Calculated properties

| formula | symmetry | functional | result | experiment |
|---|---|---|---|---|
| AgTi12B6O6N6 | #189 | r²SCAN | calculated density 4.77 g/cm3; energy above the convex hull of competing phases 112 meV atom⁻¹; E_coh 6.50 eV per atom; electronic DOS g(EF) 0.23 per eV per atom | - |
| HfN | #194 | r²SCAN | calculated density 13.76 g/cm3; E_coh 7.44 eV per atom; electronic DOS g(EF) 0.222 per eV per atom | HfN (Fm-3m): density 13.8 g/cm³; HfN (NaCl type, Fm-3m): cohesive energy 7.99 eV per atom |
| W5Ni6Pd7 | #47 | r²SCAN | calculated density 13.75 g/cm3; energy above the convex hull of competing phases 52 meV atom⁻¹; E_coh 5.38 eV per atom; electronic DOS g(EF) 0.54 per eV per atom | - |
| Ti6Nb21C26 | #225 | r²SCAN | calculated density 7.10 g/cm3; energy above the convex hull of competing phases 12 meV atom⁻¹; E_coh 7.55 eV per atom; electronic DOS g(EF) 0.28 per eV per atom | - |